Formula & Symmetry & Case & experiment & Theory & Calculated smallest direct gap [eV] \\
\hline
zinc-blende gallium phosphide & F-43m & +0.75% biaxial strain in the (001) plane & unstrained GaP (F-43m): smallest direct gap = 2.77 eV (E0 transition) & rSCAN & 2.124 \\